Calculated properties

InAs (F-43m) with Pb on 3.12% of the In sites (5.6×10²⁰ cm⁻³) (periodic array of neutral dopants, at the undoped r2SCAN+rVV10 lattice, no spin-orbit coupling) was studied in r2SCAN (remark: not checked against measurements; the doped cell's gap is inverted; its carriers are neither clearly free nor bound), where its percentage contribution of lead to the conduction band minimum (CBM) equals 5.1 % and its energy of the minority-spin conduction band edge relative to the majority-spin edge equals 0.011 eV.